Computed values

Compound & Symmetry & Case & Functional & Remark & Result \\
\hline
freestanding ZrO$_2$ membrane with (211) faces and 5 cation layers, derived from the antipolar orthorhombic Pbca polymorph & - & indexed in a 10.1 × 5.3 × 5.1 Å basis, double-sided H$_2$O adsorption, 8 per side per 91 Å² cell & PBEsol on r²SCAN+rVV10 geometries & the same calculation in r2SCAN+rVV10 missed its lab check & surface formation energy (mean of both faces, relative to the crystal and free H2O at 0 K) -0.37 J/m^2; integral adsorption energy per H$_2$O, starting from the uncovered film (negative for exothermic uptake) -1.108 eV \\
RhSi (rhodium silicide) & Pnma & (102) facet, outer planes as cut: Si/Rh/Si/RhSi at depths of 0.0/0.3/0.4/0.8 Å, axes: 5.6 × 3.1 × 6.4 Å & optB88-vdW//rev-vdW-DF2 & not checked against measurements & surface formation energy (at mid-range chemical potentials) 2.05 J/m^2 \\